Simulation summary

At the DFT-r2SCAN level, Tb2Ni2Al (Immm) shows an energy width ΔE of the hyperbolic window of 0.00 eV and an average interband ε₂ between 800 and 2500 nm of 39. According to DFT-r2SCAN, Pt$_{3}$Bi$_{2}$S$_{2}$ (platinum bismuth sulfide) (C2/m, monoclinic) has an average interband ε₂ between 800 and 2500 nm of 26. According to DFT-HSE06, YSc$_{3}$As$_{4}$ (yttrium scandium arsenide) (Cmmm, orthorhombic) has a calculated band gap of 0.00 eV. At the DFT-r2SCAN level, BaSrMg$_{2}$F$_{8}$ (barium strontium magnesium fluoride) (I$\bar{4}$, tetragonal) shows a formation energy of -3.94 eV per atom. According to r2SCAN+U, K$_{3}$CeBr$_{6}$ (potassium cerium bromide) (P2$_{1}$/c, monoclinic) has a magnetisation μ$_{0M}$ of 0.031 T. At the DFT-r2SCAN level, the 119Sn Mössbauer spectrum of CrFe2SnC (C2/m) shows an isomeric shift of Sn referred to CaSnO$_{3}$ or SnO$_{2}$ of 1.60 mm/s, a quadrupole splitting ΔE$_{Q}$ of Sn of 0.91 mm/s, a V$_{zz}$(Sn) of -10.2 ×10²¹ V/m² and a Sn-site field-gradient asymmetry parameter of 0.68. According to r2SCAN+rVV10, Cs$_{2}$Ag$_{2}$ZrSe$_{4}$ (cesium silver zirconium selenide) (C222, orthorhombic) has an electron density-of-states effective mass of 0.62 m_e, an effective density of states at the conduction band edge at 300 K of 1.2e+19 per cm³, an energy difference between the first and second conduction bands of 0.60 eV, a valence-band hole effective mass of 0.94 m_e, a hole density-of-states effective mass of 2.5 m_e and an effective density of states at the valence band edge at 300 K of 1e+20 per cm³. According to DFT-r2SCAN, Cs$_{3}$Li$_{2}$F$_{6}$ (cesium lithium fluoride) (I4/mmm, tetragonal) has a V$_{zz}$(Li) of -0.03 ×10²¹ V/m². At the DFT-r2SCAN level, Ba$_{7}$In$_{10}$ intermetallic (R$\bar{3}$m, rhombohedral) shows a formation energy of -0.58 eV per atom. At the DFT-r2SCAN level, Fr3ZnH5 (I4/mcm) shows an average QTAIM atomic volume of Fr of 43.3 Å3, an average QTAIM atomic volume of Zn of 17.3 Å3 and an average QTAIM atomic volume of H of 14.7 Å3. At the r2SCAN+rVV10 level, Ta$_{2}$Sb$_{2}$S$_{7}$ (Imm2, orthorhombic) shows a b-axis electron effective mass of 0.47 m_e, a conduction-band effective mass along c of 0.55 m_e and a m$_{e}$*[100] of 1.4 m_e. According to DFT-r2SCAN, CaRu$_{2}$Si$_{2}$ (calcium ruthenium silicide) (I4/mmm, tetragonal) has a shear modulus G of 74.0 GPa, a Young's modulus E of 186 GPa, a lateral contraction ratio ν of 0.25, a density of 5.88 g/cm^3, a bulk modulus B of 122 GPa and a universal anisotropy of 0.37. According to DFT-r2SCAN, CuMnLa$_{2}$As$_{2}$O$_{2}$ (P$\bar{4}$m2, tetragonal) has a plasma energy ħω_p of 2.14 eV, a square root of the mean-square Fermi velocity of 3.78 ×10⁵ m/s, a ρλ of 42.5 ×10⁻¹⁶ Ω m², a minimum plasma energy ħω_p of 0.72 eV, a maximum plasma energy ħω_p of 2.58 eV and a ρλ product along the best axis of 29.9 ×10⁻¹⁶ Ω m². According to DFT-r2SCAN, K2Al(CO3)(PO4) (P21/m) has a minimum C–O interatomic distance of 1.23 angstrom, a minimum P–O interatomic distance of 1.54 angstrom, a minimum Al–O interatomic distance of 1.84 angstrom and a minimum K–O interatomic distance of 2.47 angstrom. According to r2SCAN+rVV10 shifted to the HSE06 gap, Na$_{6}$SrBr$_{8}$ (sodium strontium bromide) (Fm$\bar{3}$m, cubic) has a refractive index in the long-wavelength limit of 1.70, a clamped-ion dielectric permittivity ε(∞) of 2.89, a refractive index at a wavelength of 589 nm of 1.73, an Abbe number (ν$_{d}$) of 36, a direct absorption onset at α = 1 μm⁻¹ of 5.51 eV and a calculated offset of the absorption onset above the band gap of 0.01 eV. According to DFT-r2SCAN, In2GaF6 (C2/m) has an In 5s projected DOS at the Fermi level (states/eV per In atom) of 0.12, an In 5p projected DOS at the Fermi level (states/eV per In atom) of 0.081, a Ga 4s projected DOS at the Fermi level (states/eV per Ga atom) of 0.003, a Ga 4p projected DOS at the Fermi level (states/eV per Ga atom) of 0.005 and a F 2p projected DOS at the Fermi level (states/eV per F atom) of 0.011.